tetragonal MnS (P4/nmm) by r2SCAN -> volumetric mass density 3.44 g/cm3, decomposition energy ΔE$_d$ (compound minus competing phases) 92 meV/atom, cohesive energy (E$_{coh}$) 4.12 eV atom⁻¹; vs measured: MnS (phase not stated): cohesive energy 185 kcal/mol (four-coordinate structure); MnS (α, Fm-3m): density 3.99 g/cm³ (pycnometry)
MgMnO(BO3) (P21/c) by r2SCAN+U+rVV10 -> largest atom-resolved magnetic moment 3.32 Bohr magnetons, magnetic polarization J 0.00 T, min(E$_{non}$-FM) − E$_{FM}$ -35 meV per magnetic atom
rhombohedral YCo$_2$Si (R$\bar{3}$m) by PBE -> net magnetic moment μ 0.00 μB/atom
rhombohedral Ca$_3$Y$_2$Te$_6$ (R$\bar{3}$m) by r2SCAN+rVV10 -> E$_{exf}$ 15.5 meV Å⁻²